Computed values

* Al$_2$Ca$_2$GeO$_7$ (P$\bar{4}$2$_1$m), gap: G0W0: the Bethe-Salpeter equation (on r2SCAN's bands, from G0W0's gap) calculated excitation energy of the lowest bright exciton (using the G0W0 quasiparticle gap) 6.28 eV
* Ti4TaN3 (R-3m), spin-orbit: if heavy: Eliashberg theory (on r2SCAN's linear response, with PBEsol's spin-orbit correction) T$_c$ (isotropic Migdal–Eliashberg) 0.4 K, r2SCAN superconducting critical temperature from the anisotropic Eliashberg equations with any spin–orbit coupling (SOC) correction applied 0.4 K, electron-phonon coupling constant 0.40, r2SCAN logarithmically averaged phonon energy ħω_log, with the spin-orbit coupling correction if any 24.1 meV, r2SCAN electronic specific heat coefficient γ, including any spin-orbit correction 9.82 mJ/(mol K²), r2SCAN London penetration depth λ$_L$ in the clean limit, including any SOC correction 68 nm
* L12 ScGa3 (Pm-3m), (111) surface: r2SCAN workfunction 4.3 eV
* W$_3$TiO$_8$ (P3m1), temperature: 300, grain: 50: Boltzmann equation in r2SCAN+U Tr(κ$_{ph}$)/3 at 300 K from the phonon Boltzmann equation at the r2SCAN+U level 14.23 W/m·K, κ$_{lat}$ along the lowest-conductivity axis (T = 300 K, BTE, r²SCAN+U) 10.27 W/m·K, lattice thermal conductivity anisotropy κ$_{max}$/κ$_{min}$ at 300 K (r2SCAN+U, BTE) 1.58, mean phonon Γ/ω at 300 K (r2SCAN+U BTE) 1.09 %, κ$_C$/(κ$_P$ + κ$_C$) at T = 300 K (r2SCAN+U phonon BTE) 1.67 %, orientationally averaged lattice contribution to the thermal conductivity for a crystallite size of 50 nm at 300 K (DFT+U, r2SCAN functional) 5.2 W/m·K